DFT results

With HSE06 on r²SCAN geometries, we obtain for a Zn atom (bonded to 3 O; 3.90 Å from the defect) at interstitial H (charge -1; as H on metal; nearest metals Zn at 1.6 Å, Zn at 1.7 Å, Zn at 2.9 Å, Zn at 3.1 Å and Ga at 3.2 Å) in a-Ga-Zn-O (cation ratio Ga:Zn = 1:2) (remark: such values missed their lab check; a learned potential made the glass; usually not the lowest form at this charge) a C_Q(⁶⁷Zn) of 56.5 MHz.
With HSE06 on r²SCAN geometries, we obtain for a Zn atom (bonded to 4 O; 2.59 Å from the defect) at interstitial H (charge -1; as a hydroxyl; nearest metals In at 2.5 Å, Zn at 2.5 Å, Zn at 2.6 Å, Zn at 2.6 Å and Zn at 2.7 Å) in a-In-Zn-O (cation ratio In:Zn = 1:3) (remark: such values missed their lab check; a learned potential made the glass; it may ionize in a larger cell; metals trap two of the electrons, and in HSE06 such forms are almost never as stable as charge +1; includes a lasting rearrangement of the glass) a C_Q(⁶⁷Zn) of 18.9 MHz.
Calculations on a Zn atom (bonded to 3 O at 1.86 to 2.02 Å) in a-Ga-Zn-O (cation ratio Ga:Zn = 1:5) (no defects, quench #4) with LAK on r²SCAN geometries (remark: such values missed their lab check; a learned potential made the glass; the sign means little, as η is near 1) yield a C_Q(⁶⁷Zn) of 40.8 MHz.
With r²SCAN with semicore states, we obtain for a Zn atom (bonded to 4 O at 1.89 to 2.03 Å) (the lower in coupling of 2 such) in a-In-Zn-O (cation ratio In:Zn = 1:2) (no defects, quench #7) (remark: such values missed their lab check; a learned potential made the glass) a C_Q(⁶⁷Zn) of -16.9 MHz.